CaF2 (space group P4/mmm); DFT (PBEsol); formation energy: -3.7 eV per atom [measured: CaF2 (Fm-3m): formation enthalpy = -1228 kJ/mol (298 K)]
VHfO4 (space group P-4m2, tetragonal); r2SCAN meta-GGA; formation energy: -3.1 eV per atom
SnCu2Li2S4 (space group I-42m, tetragonal); DFT (PBEsol) (remark: doubtful: it includes the strain energy of another functional's geometry); formation energy: -0.5 eV per atom
TaNbC2 (space group P4/mmm, tetragonal); optB86b-vdW; formation energy: -0.7 eV per atom